First-principles data

* Ni5Pt (space group Pmmm): PBE volume per atom 11.8 A^3/atom